Computed values

gaseous Cu(CO)2, name: dicarbonylcopper
functional: ωB97M-V//ωB97X-D3(BJ)
C 2p share of the extra electron's orbital in the relaxed anion: 61 %
O 2p share of the extra electron's orbital in the relaxed anion: 22 %
share of the extra electron's orbital in the relaxed anion that lies outside the free atoms' occupied shells: 17 %
root-mean-square radius of the extra electron's orbital in the relaxed anion: 2.3 Å

gaseous Ph, name: phenyl radical
functional: ωB97M-V//ωB97X-D3(BJ)
C 2p share of the extra electron's orbital in the relaxed anion: 76 %
C 2s share of the extra electron's orbital in the relaxed anion: 18 %
root-mean-square radius of the extra electron's orbital in the relaxed anion: 1.5 Å

gaseous SnF4(C2H4), name: (ethylene)tetrafluorotin
functional: ωB97M-V//ωB97X-D3(BJ)
C 2p share of the extra electron's orbital in the relaxed anion: 77 %
F 2p share of the extra electron's orbital in the relaxed anion: 7 %
Sn 5s share of the extra electron's orbital in the relaxed anion: 7 %
root-mean-square radius of the extra electron's orbital in the relaxed anion: 1.8 Å

gaseous Ir(SiH3)(CO)2, name: dicarbonyl(silyl)iridium
functional: ωB97M-V//ωB97X-D3(BJ)
C 2p share of the extra electron's orbital in the relaxed anion: 33 %
Ir 5d share of the extra electron's orbital in the relaxed anion: 16 %
O 2p share of the extra electron's orbital in the relaxed anion: 14 %
Si 3p share of the extra electron's orbital in the relaxed anion: 14 %
Ir 6s share of the extra electron's orbital in the relaxed anion: 8 %
Si 3s share of the extra electron's orbital in the relaxed anion: 5 %

gaseous Te(vinyl)2, name: divinyltellurium
functional: ωB97M-V//ωB97X-D3(BJ)
remark: the ion is at best metastable
C 2p share of the extra electron's orbital in the relaxed anion: 38 %
Te 5p share of the extra electron's orbital in the relaxed anion: 32 %
C 2s share of the extra electron's orbital in the relaxed anion: 11 %
Te 5s share of the extra electron's orbital in the relaxed anion: 8 %
H 1s share of the extra electron's orbital in the relaxed anion: 5 %
share of the extra electron's orbital in the relaxed anion that lies outside the free atoms' occupied shells: 6 %

gaseous Mo(C4H6)(CO)3, name: (butadiene)tricarbonylmolybdenum
functional: ωB97M-V//ωB97X-D3(BJ)
C 2p share of the extra electron's orbital in the relaxed anion: 53 %
Mo 4d share of the extra electron's orbital in the relaxed anion: 24 %
O 2p share of the extra electron's orbital in the relaxed anion: 12 %
share of the extra electron's orbital in the relaxed anion that lies outside the free atoms' occupied shells: 5 %
root-mean-square radius of the extra electron's orbital in the relaxed anion: 2.2 Å

gaseous Ir(EtCp)2, name: bis(ethylcyclopentadienyl)iridium
functional: ωB97M-V//ωB97X-D3(BJ)
C 2p share of the extra electron's orbital in the relaxed anion: 49 %
Ir 5d share of the extra electron's orbital in the relaxed anion: 43 %
root-mean-square radius of the extra electron's orbital in the relaxed anion: 2.1 Å

gaseous Ni(CO)2(PF3), name: dicarbonyl(trifluorophosphine)nickel
functional: ωB97M-V//ωB97X-D3(BJ)
C 2p share of the extra electron's orbital in the relaxed anion: 46 %
P 3p share of the extra electron's orbital in the relaxed anion: 19 %
O 2p share of the extra electron's orbital in the relaxed anion: 17 %
share of the extra electron's orbital in the relaxed anion that lies outside the free atoms' occupied shells: 14 %
root-mean-square radius of the extra electron's orbital in the relaxed anion: 2.3 Å